When tetragonal CrRu5Si4 (space group P4/mmm) is calculated with r2SCAN, the first-neighbor distance r(Ru–Si) is 2.45 Å and the first-neighbor distance r(Cr–Ru) is 2.66 Å.

We ran r2SCAN on tetragonal Au3Zn4Ga (space group P4/mmm) and found that its first-neighbor distance r(Au–Ga) is 2.69 Å, its nearest-neighbour Zn–Zn distance is 2.71 Å and its first-neighbor distance r(Au–Zn) is 2.73 Å.

When monoclinic AuIn2PuO8 (space group C2/m) is calculated with r²SCAN+U, the first-neighbor distance r(Pu–O) is 1.82 Å, the first-neighbor distance r(Au–O) is 1.98 Å and the first-neighbor distance r(In–O) is 2.12 Å.

When monoclinic Ba6RhS2Br3 (space group C2/m) is calculated with r²SCAN+rVV10, the first-neighbor distance r(Ba–Rh) is 2.98 Å, the first-neighbor distance r(Ba–S) is 3.14 Å and the first-neighbor distance r(Ba–Br) is 3.38 Å.

We ran r2SCAN on Mg3Ir2Ga7 (space group C2/c) and found that its first-neighbor distance r(Ir–Ga) is 2.45 Å and its first-neighbor distance r(Mg–Ir) is 2.68 Å.

We ran r2SCAN on cubic Ca3GaN (space group Pm-3m) and found that its first-neighbor distance r(Ca–N) is 2.43 Å and its first-neighbor distance r(Ca–Ga) is 3.43 Å.

We ran r2SCAN on orthorhombic Ta4W3Pd (space group Pmmm) and found that its first-neighbor distance r(Ta–W) is 2.74 Å and its first-neighbor distance r(Ta–Pd) is 2.80 Å.

We ran r²SCAN+rVV10 on rhombohedral LaInBr4 (space group R-3m) and found that its first-neighbor distance r(La–Br) is 2.92 Å and its first-neighbor distance r(In–Br) is 3.33 Å.

We ran r2SCAN on orthorhombic Nb6MoRu5 (space group Immm) and found that its first-neighbor distance r(Nb–Ru) is 2.69 Å and its first-neighbor distance r(Nb–Mo) is 2.71 Å.

We ran r2SCAN on hexagonal SrCaGa2Sn2 (space group P63/mmc) and found that its first-neighbor distance r(Ga–Sn) is 2.73 Å, its first-neighbor distance r(Sr–Ga) is 3.16 Å and its first-neighbor distance r(Ca–Sn) is 3.29 Å.

When orthorhombic K3NbTe2S2 (space group Fmm2) is calculated with r²SCAN+rVV10, the first-neighbor distance r(Nb–S) is 2.25 Å, the first-neighbor distance r(Nb–Te) is 2.66 Å and the first-neighbor distance r(K–S) is 3.19 Å.

When triclinic KRhH2Cl8 (space group P-1) is calculated with r²SCAN+rVV10, the first-neighbor distance r(H–Cl) is 1.31 Å, the first-neighbor distance r(Rh–Cl) is 2.28 Å and the first-neighbor distance r(K–Cl) is 3.29 Å.

We ran r2SCAN on KNaY2F8 (space group Pmmm) and found that its first-neighbor distance r(Y–F) is 2.28 Å, its first-neighbor distance r(Na–F) is 2.46 Å and its first-neighbor distance r(K–F) is 2.55 Å.

When monoclinic HfSbS (space group C2/m) is calculated with r2SCAN, the first-neighbor distance r(Hf–S) is 2.53 Å and the first-neighbor distance r(Hf–Sb) is 3.01 Å.

We ran r²SCAN+rVV10 on monoclinic C9H6FNO2 (space group P21/c) and found that its first-neighbor distance r(H–O) is 1.01 Å, its first-neighbor distance r(H–N) is 1.02 Å, its first-neighbor distance r(C–H) is 1.08 Å, its first-neighbor distance r(C–O) is 1.25 Å, its first-neighbor distance r(C–N) is 1.34 Å and its first-neighbor distance r(C–F) is 1.35 Å.

When orthorhombic Dy3Pd2Ga9 (space group Immm) is calculated with r2SCAN, the nearest-neighbour Ga–Ga distance is 2.50 Å, the first-neighbor distance r(Pd–Ga) is 2.58 Å, the first-neighbor distance r(Dy–Pd) is 3.04 Å and the first-neighbor distance r(Dy–Ga) is 3.05 Å.

When VO(AsO4) (space group Cc) is calculated with r2SCAN, the first-neighbor distance r(V–O) is 1.57 Å and the first-neighbor distance r(As–O) is 1.67 Å.

When FrZnVP6O18 (space group P1) is calculated with r²SCAN+U, the first-neighbor distance r(P–O) is 1.48 Å, the first-neighbor distance r(V–O) is 2.01 Å, the first-neighbor distance r(Zn–O) is 2.03 Å and the first-neighbor distance r(Fr–O) is 3.13 Å.

When orthorhombic Y2Ni2Au (space group Cmmm) is calculated with r2SCAN, the nearest-neighbour Ni–Ni distance is 2.35 Å, the first-neighbor distance r(Ni–Au) is 2.71 Å and the first-neighbor distance r(Y–Ni) is 2.81 Å.

When tetragonal SrEuMnO4 (space group I4mm) is calculated with r²SCAN+U, the first-neighbor distance r(Mn–O) is 1.93 Å, the first-neighbor distance r(Eu–O) is 2.40 Å and the first-neighbor distance r(Sr–O) is 2.40 Å.

We ran r²SCAN+rVV10 on AuSn3Te4 (space group R3m) and found that its first-neighbor distance r(Au–Te) is 2.68 Å and its first-neighbor distance r(Sn–Te) is 2.98 Å.

When C10H18AuClCuN4O4 (space group C2221) is calculated with r²SCAN+rVV10, the first-neighbor distance r(N–H) is 1.02 Å, the first-neighbor distance r(H–C) is 1.08 Å, the first-neighbor distance r(N–C) is 1.16 Å, the first-neighbor distance r(O–Cl) is 1.45 Å, the first-neighbor distance r(N–Cu) is 1.95 Å and the first-neighbor distance r(Au–C) is 1.96 Å.

When tetragonal Ca8PdPt5 (space group I-4) is calculated with r2SCAN, the first-neighbor distance r(Ca–Pt) is 2.89 Å and the first-neighbor distance r(Ca–Pd) is 2.91 Å.

When CeAcSbO2 (space group I4mm) is calculated with r2SCAN, the first-neighbor distance r(Ce–O) is 2.33 Å, the first-neighbor distance r(Ac–O) is 2.47 Å and the first-neighbor distance r(Ce–Sb) is 3.56 Å.